Simulation summary

- TiN(111), with a full layer of O in the places of the next N, and H on one O in three versus amorphous SiO2 with 4.1 OH per nm², initial uptake of tricarbonyl(trimethylenemethane)ruthenium after the inhibitor (dimethylamino)trimethylsilane (100 Pa; a full layer wherever it stays), precursor at 10 Pa: transition-state theory on r2SCAN+rVV10 (no better than guessing on published processes) (remark: this method missed its lab check on sticking probabilities; first steps on ideal surfaces, not a film's selectivity; one patch of a glass that a learned potential made; the limits are for a further step that takes 1 s or no time; the reference surface relaxed to a lower form; the slab has a lower form; this approach missed its lab check on selectivity; uptake on SiO2 is rough; uptake on oxidised TiN is rough) lower bound on log₁₀(r_TiN,ox/r_SiO2) for oxidized TiN at 150 °C 18.7, lower bound on log₁₀(r_TiN,ox/r_SiO2) for oxidized TiN at 250 °C 15.3, upper limit of log10 of the uptake rate on oxidized TiN over that on SiO2 at 150 °C 22.3, upper limit of log10 of the uptake rate on oxidized TiN over that on SiO2 at 250 °C 20.2